Simulation summary

formula, symmetry, case, method, remark, result, measured
SnO2, P213, -, SCAN, -, electron effective mass 0.40 m_0, SnO2 (P42/mnm): electron mass 0.3 m_e (density-of-states)
ZnO, F-43m, -4.5% biaxial strain in the (110) plane, GW (G0W0 from PBE), -, calculated direct band gap 1.684 eV, "unstrained ZnO (zinc blende, F-43m): band gap 3.27 eV"
Sn3ScSi4, Pm-3m, under biaxial strain of -1.5% in the (001) plane, DFT (PBE), -, average volume per atom 21.8 A^3/atom, -
Mo3SSe5, -, sheet, DFT (PBE), doubtful, IP 5.31 eV, -